Formula & Space group & Case & Theory & Remark & Result \\
\hline
HfZr3CN3 & Amm2 & - & optB86b-vdW & - & N(E) within ~0.4 eV of E_F 0.277 states/eV per atom \\
Li2Ga2SiGe & P-4m2 & neutral Si monovacancy (V(Si)), 24-atom supercell, elemental reference states & MACE-MPA-0 (machine-learned potential) & - & formation enthalpy 1.0 eV \\
alpha-lead(II) fluoride (0 1 0) & - & 3.9 Å thick & PET-MAD-S 1.6 (machine-learned potential) & - & surface energy σ 0.3 J/m2 \\
In4AlGa3P8 & P3m1 & - & RPBE & - & computed energy band gap 1.0 eV \\
ScAlGa2O6 & Cm & - & MACE-MPA-0 (machine-learned potential) & - & mean atomic volume 11 Å³ per atom \\
Pb2SSe (1 1 0) & P4mm & 9.2 Å thick & GGA-PBEsol & - & conduction band minimum below the vacuum level 3.7 eV \\
Li7Mg & Im-3m & - & MEAM (force field) & - & mean atomic volume 21 Å³ per atom \\
TiNbN2 & I4_1/amd & - & GGA-PBE & - & enthalpy of formation -1.4 eV atom⁻¹ \\
CuInSSe (11-20) & R3m & 8.0 Å thick & GGA-PBE & - & average distance from each atom to its closest neighbor 2.373 angstrom; slab thickness between the outermost nuclei 6.462 angstrom; shortest nearest-neighbor distance 2.223 angstrom \\
Sr2ScVO6 & I4/m & (100) surface, 8.3 Å film & LDA & - & conduction band minimum below the vacuum level 4.5 eV \\
Ag2AlGaTe4 & I-4 & neutral Ag vacancy (site 2 of 2), 32-atom cell, from the pure elements & r2SCAN+D3(BJ) & doubtful: it includes the strain energy of another functional's geometry & formation enthalpy 0.9 eV \\
TiPdSi2 & Pmn2_1 & - & GGA-PBE & - & N(E) within ~0.2 eV of E_F 0.431 states/eV per atom \\